the GeO2/Ge(001) heterojunction with In replacing an interfacial Ge atom (sheet concentration of 1.55×10¹⁴ atoms/cm²) was studied in HSE06 hybrid DFT (remark: a nearly equal site gives another shift; includes band bending; a lone dopant may differ; an idealized interface; this method failed its lab check), where its electron potential energy step due to the dopant, GeO2 side minus Ge side equals 0.10 eV.